pristine iridium (111) substrate, surface Ir atom (bonded to 9 Ir, and to Co of the adsorbate; level with the adsorbate-free surface's top heavy atom) beside the adsorbed product of the step CoCp(CO)2 → Co(C5H5)(CO)* + CO*, surface concentration Γ = 0.98 nm⁻²
functional: PBEsol ΔSCF on r2SCAN+rVV10 geometries
remark: its lab check passed, but had no case like this; the product may have lower forms
iridium 4f7/2 electron binding energy below the Fermi level after calibration against a single experimental peak: 60.55 eV
Ir 4f7/2 binding energy shift relative to the substrate peak: -0.26 eV

BN (space group F-43m), antiphase boundary on (110), after sliding sideways from the ideal structure, under 2% compressive biaxial strain in the plane, repeated every 30 Å
functional: TASK on r2SCAN geometries
remark: not checked against measurements
theoretical BGN: 1.391 eV
ΔE_VBM (E_VBM minus that of the perfect crystal): 1.322 eV
conduction band offset relative to the perfect crystal (positive upward): -0.068 eV

Ba-doped polar orthorhombic ZrO2 (Pca2₁) with Ba on 3.12% of cation sites and charge-compensating vacancies on 1.56% of O sites, (001) film, εxx = εyy = -2%, single SQS cell (Zr31BaO63), lowest unconstrained switching pathway found, 32 f.u. switched
functional: r2SCAN+rVV10
remark: not checked against measurements; the path passes a structure below both polar states
switching barrier Eb: 25.7 meV per formula unit

bare Cu(111), reaction BuPO3H2 → C4H10O3P* + H* (by C-H scission; BuPO3H2 = butylphosphonic acid), 1.48 nm² cell
functional: r2SCAN+rVV10
remark: this method missed its lab check on barriers
reaction barrier from the adsorbed state: 1.54 eV
ETS relative to the separated reactants: 0.19 eV

amorphous SiO2 with 4.1 OH/nm², band of the symmetric C-H stretch of CH2 bonded to C and Si (mixed with the symmetric C-H stretch of CH2 bonded to two C; one mode per cell) at the reacting site after the step O-H* + Si(nPr)Cl3 → O-Si(nPr)Cl2* + HCl, simulation cell of 1.5 nm²
functional: PBEsol
remark: such values missed their lab check in r2SCAN+rVV10; one small patch, and a learned potential made the glass; the product may have lower forms
harmonic vibrational frequency: 2935 1/cm

gas-phase DI process e⁻ + RuH(CO)2 → 2e⁻ + RuH(CO)⁺ + CO
functional: CCSD(T)//ωB97X-D3(BJ)
remark: not checked against measurements
thermochemical threshold Eth(0 K): 9.63 eV

Σ25 (710)[001] symmetric tilt grain boundary in fcc Al
functional: LAK + Landauer transport
remark: the same calculation in r2SCAN missed its lab check
specific resistance: 0.285 fΩ m²
average reflection probability R: 29.0 %
ballistic Landauer conductance per unit area: 1.018 ×10¹⁵ S/m²

second transition state in the aqueous cleavage of the Si-N bond of Si(OSiH3)2(NH2)-NHSiH3 (a cluster model of silicon oxynitride) by water, 3 further explicit waters, in pure water, associative path; at this point: 2 H transfers
functional: B3LYP-D4/C-PCM
r(Si–N_leaving): 1.906 angstrom
imaginary frequency (absolute value): 814 1/cm

tantalum(IV) carbide (space group Fm-3m, No. 225), Cu-on-Ta substitution (Cu_Ta), rich conditions defined by equilibrium with the elemental solids or by vacancy formation energies falling to zero, other intermetallic or compound phases disregarded
functional: PBEsol on r2SCAN geometries
remark: not checked against measurements
defect formation energy of dissolved Cu, Ta-rich chemical potentials, bulk Cu reference: 3.36 eV
defect formation energy of dissolved Cu, C-rich chemical potentials, bulk Cu reference: 2.93 eV

adsorbed SiF2N(CH3)2 on the Mo–Si-terminated t-MoSi2(110) surface (t = tetragonal)
functional: r2SCAN+rVV10//rev-vdW-DF2
remark: the same calculation in rev-vdW-DF2 missed its lab check
formation energy with respect to gaseous CH4, NH3, SiH4, HF and H2: -2.75 eV

InGaZnO4 (R3m) with H on 6.25% of the O sites (3.1×10²¹ cm⁻³), crystal with Ga and Zn in separate layers, periodic array of neutral dopants, site beside 1 Ga and 3 Zn, at the undoped r2SCAN lattice, no spin-orbit coupling
functional: LAK on r2SCAN geometries
remark: not checked against measurements
Fermi energy measured from the bottom of the conduction band for rigid filling of the undoped host bands with as many electrons: 1.952 eV
electronic density of states at EF from the undoped band structure, rigidly filled with the same number of conduction electrons: 3.4e+21 per eV per cm³

free-standing monolayer 1T-PtS2
functional: HSE06
remark: such values missed their lab check
valence band maximum vs. vacuum: -7.02 eV

a-Si3N4 with 4.3 NH2/nm² and 4.3 NH/nm², reaction N-H* + Ru(EtCp)(NC4H4) → N-Ru(EtCp)* + pyrrole (Ru(EtCp)(NC4H4) = (ethylcyclopentadienyl)(pyrrolyl)ruthenium) at a full inhibitor layer of acetic acid (bound by AcOH + NH2* → C2H3O2* + NH3; 4.3 per nm²), less one molecule per cell,, supercell area of 1.16 nm²
functional: ωB97M-V//r2SCAN+rVV10
remark: not checked against measurements; its edge-sharing tetrahedra may be unusually reactive; one patch of a glass that a learned potential made; the slab has a lower form
ETS relative to the separated reactants: 1.10 eV
reaction barrier from the adsorbed state: 2.30 eV
ΔE‡ shift of the TS level by the inhibitor (inhibited − uninhibited, best site on each): 0.62 eV
reaction energy before product desorption, relative to the separated reactants: 0.88 eV
ΔE_rxn (separated reactants → separated products): 2.06 eV

the reaction CH3N(CH2)CHCHN(CH3)CH3* → CH3N(CH2)CHCHN(CH2)CH3* + H* on Ni-terminated δ-Ni2Si(100) (axes b < a < c)
functional: RPBE//rev-vdW-DF2
remark: not checked against measurements
surface reaction energy ΔE, each adsorbate in its own cell: 0.22 eV

perovskite-type NaTaO3, equilibrium Pnma lattice, pseudocubic a, b, c from shortest to longest, single domain under constant strain at 0 K
functional: r2SCAN+rVV10 with its own Born charges and ε∞
remark: this method missed its lab check; the soft mode is very sensitive to the pseudopotentials
static dielectric constant along a: 122
static dielectric constant along b: 122
total (ionic + electronic) dielectric constant in the c direction: 119

electron-impact cracking of SbOCl gas to SbO⁺ + Cl + 2e⁻
functional: B2GP-PLYP-D3(BJ)//ωB97X-D3(BJ)
remark: not checked against measurements
thermochemical threshold Eth(0 K): 11.31 eV

thin-film AlN(0001) capacitor (wurtzite phase, SrO-terminated SrMoO3(001) electrodes, short-circuited), 8 cation planes thick, cubic perovskite SrMoO3 strained to fit the film, single domain, planes counted from the interface that the polarization points away from
functional: r2SCAN+rVV10
remark: not checked against measurements; an electrode reconstructed; an interface reacted
layer-averaged cation Bader charge (cation layer 1): 2.39 e
layer-averaged cation Bader charge (cation layer 2): 2.40 e
layer-averaged cation Bader charge (cation layer 3): 2.40 e
layer-averaged cation Bader charge (cation layer 4): 2.40 e
layer-averaged cation Bader charge (cation layer 5): 2.40 e
layer-averaged cation Bader charge (cation layer 6): 2.40 e

shorted FeCAP made of (001)-oriented Pca21 Hf0.5Zr0.5O2 and Mo(110) electrodes, 8 cation planes thick, ordered alloy, bcc Mo strained to fit the film, abrupt single-domain model, polarization counted from cubic fluorite, with 1/2 H added for each outermost cation at its top interface, polarized toward the top interface, planes counted from the interface that the polarization points away from
functional: r2SCAN+rVV10
remark: not checked against measurements
out-of-plane polar cation–anion displacement in cation layer 2: 0.28 angstrom
out-of-plane polar cation–anion displacement in cation layer 3: 0.30 angstrom
out-of-plane polar cation–anion displacement in cation layer 4: 0.30 angstrom
out-of-plane polar cation–anion displacement in cation layer 5: 0.30 angstrom
out-of-plane polar cation–anion displacement in cation layer 6: 0.31 angstrom
out-of-plane polar cation–anion displacement in cation layer 7: 0.31 angstrom

bilayer of MoSSe (Se-Mo-S from the bottom) on MoSSe (S-Mo-Se from the bottom) midway between AbA BcB and AbA CaC stacking, planes listed from the bottom, A/B/C for anions, vertical displacement field given as D/ε0, positive values point upward, atomic coordinates frozen
functional: LDA
remark: not checked against measurements
relative stacking energy at -2 V/nm (AbA BcB at the same field set to zero): 17.96 meV per unit cell
relative stacking energy at -1 V/nm (AbA BcB at the same field set to zero): 17.73 meV per unit cell
relative stacking energy at -0.4 V/nm (AbA BcB at the same field set to zero): 17.59 meV per unit cell
relative stacking energy at 0 V/nm (AbA BcB at the same field set to zero): 17.49 meV per unit cell
relative stacking energy at 0.4 V/nm (AbA BcB at the same field set to zero): 17.39 meV per unit cell
relative stacking energy at 1 V/nm (AbA BcB at the same field set to zero): 17.24 meV per unit cell

Si(111), with one Cl on each top Si atom, etch step Cl2(g) → Cl (held as an anion, near the surface but with no covalent bond to it) + Cl (on its neighbour Si and the site's own Si), with the surface's Si-Si (the named bond) parted (the first reaction of Cl2 near the Si-Si back bond of (*Si)2SiCl2; once the site has reacted with 1 Cl2), 1.15 nm² cell
functional: r2SCAN+rVV10
remark: an adsorbed atom starts beneath the surface; includes the strain of a crowded layer
change in zero-point energy from the adsorbed state to the transition state: -0.01 eV
difference in zero-point vibrational energy between the transition state and the separated reactants: 0.00 eV
zero-point correction to the adsorption energy before reaction: 0.01 eV
zero-point contribution to the reaction energy, referenced to the separated reactants and taken to the product: 0.01 eV

step with initial state cyclo[C(CH(CH3)2)CHCHC(CH3)(O)CHCH]* and final state cyclo[C(C(CH3)2)CHCHC(CH3)(O)CHCH]* + H* on Ru (10-11)
functional: rev-vdW-DF2
remark: not checked against measurements
surface reaction energy ΔE, each adsorbate in its own cell: -0.45 eV

amorphous gallium zinc oxide with an atomic Ga:Zn ratio of 1:1, O atom (bonded to 2 Ga and 1 Zn; 2.76 Å from the defect) at interstitial H (charge -1; as a hydroxyl; nearest metals Ga at 2.3 Å, Zn at 2.5 Å, Zn at 2.8 Å, Zn at 2.9 Å and Zn at 3.0 Å)
functional: LAK on r2SCAN geometries
remark: such values missed their lab check; a learned potential made the glass; metals trap two of the electrons, and in HSE06 such forms are almost never as stable as charge +1; includes a lasting rearrangement of the glass
¹⁷O C_Q: 4.40 MHz

one Cl atom replacing one O atom in amorphous In-Ga-Zn oxide (In:Ga:Zn atomic ratio 5:1:6), O site with bonds to Zn (1.90, 1.93 Å) and In (2.09 Å) before defect formation, εF at the CBM, μ = ½E(Cl2) and ½E(O2)
functional: HSE06
remark: a learned potential made the glass; not checked against measurements; one site in one model; the ion has left its site, so it's more like an interstitial near a neutral vacancy; includes a lasting rearrangement of the glass
energy of formation for charge state -1: 3.33 eV

amorphous In-Ga-Zn oxide (In:Ga:Zn = 4:2:3), O atom (bonded to 1 In, 2 Ga and 1 Zn; 2.92 Å from the defect) at an O vacancy holding two H (charge 0; as two H on metals; the missing O was bonded to 3 In; nearest metals In at 2.0 Å, In at 2.2 Å, In at 2.3 Å, Ga at 3.0 Å and Zn at 3.1 Å)
functional: HSE06 on r2SCAN geometries
remark: such values missed their lab check; a learned potential made the glass
¹⁷O C_Q: 2.09 MHz